Simulation summary

CaYAuSn in F-43m, (110) surface, 12.9 Å film by r²SCAN+SOC (remark: doubtful: it includes the strain energy of another functional's geometry) => surface energy γ 0.72 J m-2